DFT results

| formula | space group | system | experiment | functional | result |
|---|---|---|---|---|---|
| CuAu-ordered GaP₀.₅As₀.₅ | - | uniaxial strain ε = +0.5% along [001] | unstrained GaP0.5As0.5 (alloy, F-43m): band gap 2.05 eV | HSE06@PBE | calculated band gap 1.83 eV |
| InBGaAl₂As₅ | R3m | - | - | DFT (r2SCAN) | volume 22.1 Å³ per atom |
| titanium mononitride | - | - | bulk modulus 325 GPa (cubic) | WC | bulk modulus 294 GPa |
| ZrTaTi2Si4 | Pmmm | - | - | DFT (PBEsol) | density of states within about 0.2 eV of the Fermi level 0.576 states/eV per atom |
| MgO | Fm-3m | +2% uniaxial strain along [111] | unstrained MgO (Fm-3m): band gap 7.7 eV (approximate) | GW (G0W0@LDA) | calculated band gap 7.26 eV |
| CePdAs | P6₃/mmc | - | - | HSE03 | calculated band gap 0.00 eV |
| gamma-TiH | P42/mmc | - | - | DFT (PBEsol) | density of states within about 0.2 eV of the Fermi level 0.562 states/eV per atom; mean Fermi velocity 2.550 10⁵ m/s |
| PbSiGe2 | P3m1 | - | - | DFT (PBE) | density 5.840 g/cm³; mean distance to the nearest neighbour 2.520 Å; lattice constant a 4.203 Å; lattice constant c 7.074 Å; mean distance from the Pb site to its 4 nearest neighbours 2.704 Å |
| CoAg₂Al | P3m1 | uniaxial strain ε = +0.75% along [112̄0] | - | DFT (PBEsol) | density of states within about 0.2 eV of the Fermi level 0.649 states/eV per atom; mean Fermi velocity 3.888 10⁵ m/s; spin polarisation near the Fermi level -38.24 %; energy relative to the unstrained cell 0.280 meV/atom; uniaxial stress, positive in tension 0.898 GPa |
| CsCl-type HfPt | - | - | - | RPBE | elastic constant C44 45.94 GPa; Poisson's ratio (Hill average) 0.410; longitudinal speed of sound in a polycrystal 3.592 km/s; transverse speed of sound in a polycrystal 1.401 km/s; elastic Debye temperature 177.6 K |
| PbMg₃S₄ | R3m | pressure: 3 GPa | - | DFT (PBE) | electron effective mass 0.78 electron masses |
| L10 FeNi | P4/mmm | -1% biaxial strain in the (001) plane | - | PET-OMat-S (machine-learned potential) | energy relative to the unstrained cell 1.572 meV/atom; mean in-plane stress, positive in tension -2.321 GPa |